{"compound": "trigonal Pt2AgTe3", "space_group": "P-3m1, no. 164", "method": "r2SCAN", "ΔEf [eV atom⁻¹]": -0.33}
{"compound": "Fe3Ir", "system": "(100) slab, ~8 Å thick ({0001} of the parent hexagonal lattice)", "method": "r2SCAN", "net spin moment [μB/atom]": 2.26}
{"compound": "trigonal RuAgF6", "space_group": "P-31c, no. 163", "method": "HSE06", "remark": "doubtful", "theoretical widest band gap in the vicinity of the Fermi level [eV]": 2.735}
{"compound": "monoclinic Mg5HfAu6(100) slab", "space_group": "C2/m, no. 12", "system": "7.0 Å slab", "method": "r2SCAN", "average DOS within approximately ±0.2 eV of the Fermi level [states/eV per atom]": 0.410}